formula, space group, theory, remark, excess enthalpy over a mechanical mixture of Pmm2 Hf₂ZrTiO₈ and Pmm2 Si₂ZrTiO₈ [meV atom⁻¹]
orthorhombic Hf1 O8 Si1 Ti1 Zr1, Pmm2, PBE, doubtful: the cell and its end members may not have kept one structure, 48.73